First-principles data

Mo2STe3 in P3m1 was studied in MN15 (remark: doubtful: the step to a band edge, which was taken from another method's bands, may not hold here), where its calculated maximum gap around the Fermi energy equals 2.034 eV and its calculated energy of the lowest unoccupied state relative to the highest occupied state equals 2.034 eV. Within HSE06, Ca at the Sr position (Ca_{Sr}) in SrAuSi in P3̄m1, trigonal (substituted fraction x = 1/18) (remark: doubtful: it includes the strain energy of another functional's geometry) is found to have an energy of substitution of 0.1 eV.